Compound & Space group & Theory & Result \\
\hline
monoclinic Mn$_{3}$SiN$_{4}$ & P2$_{1}$, no. 4 & r2SCAN & largest atomic moment 3.37 μB; magnetisation 0.00 T; size of the spin polarisation at Fermi level 0.0 % \\
TlScO2 & Pmmn & r2SCAN & net moment 0.00 μB per atom \\
monoclinic Na$_{3}$TaSe$_{4}$ & P2$_{1}$, no. 4 & r2SCAN+rVV10 & volume 27.1 Å³ per atom \\
tetragonal Ca$_{2}$Pd$_{3}$Sb$_{4}$ & I4/mmm, no. 139 & r2SCAN & volume 23.5 Å³ per atom \\
Lu2ZnZrO6 & P-4m2 & HSE06 & calculated least direct gap 3.91 eV; density 7.90 g/cm³; energy above competing phases 139 meV/atom \\
orthorhombic CsBaCl$_{3}$ & Pnma, no. 62 & r2SCAN+rVV10 & density 3.64 g/cm³; cohesive energy 4.11 eV/atom \\
orthorhombic Li$_{2}$MnCl$_{4}$ & Cmmm, no. 65 & r2SCAN+rVV10 & density 2.60 g/cm³; cohesive energy 3.64 eV/atom \\
rhombohedral MgGaSbTe & R3m, no. 160 & HSE06 & calculated band gap 1.09 eV \\
hexagonal SrBe$_{3}$O$_{4}$ & P$\bar{6}$2c, no. 190 & an optimally tuned hybrid (PBE-based) & tuned share of exact exchange at short range 32.2 %; spread of the Wannier function that it's tuned on 1.14 Å² \\
orthorhombic NiMnTiO$_{4}$ & Imma, no. 74 & r2SCAN & volume 10.8 Å³ per atom \\
Ca3PCl3 & Pm-3m & r2SCAN+rVV10 & density 2.37 g/cm³; energy above competing phases -29 meV/atom; cohesive energy 4.38 eV/atom \\
FeNiSb2 & Pnnm & r2SCAN & net moment 0.00 μB per atom \\